V2Pd [Fmmm] by PET-MAD-S 1.6 (machine-learned potential) (remark: doubtful: it relaxed to a cell whose proportions differ from the given one's by over 8%; without LO-TO splitting) => highest-frequency Γ mode without LO–TO splitting 291 1/cm
ordered Mg₀.₄Cd₀.₆Se₀.₄Te₀.₆ [Imm2] by PBEsol => formation energy from the elements -0.64 eV atom⁻¹